Computed values

Crystal; Space group; System; Theory; Remark; Result
SnPb3Se4; Cmmm; Au(Pb) center (site 1 of 2), 1 out of 12; GGA-PBEsol; -; "a 8.531 angstrom; length of lattice vector b 12.04 angstrom; unit cell dimension c 4.280 angstrom; mean dopant–neighbour distance over the 6 closest atoms 2.923 angstrom; volumetric strain based on volume per atom -1.502 %"
PbCdK2O4; P2/m; neutral H(i) center, 32-atom supercell, referenced to the pure elements; MS0; doubtful: it includes the strain energy of another functional's geometry; E_f 0.13 eV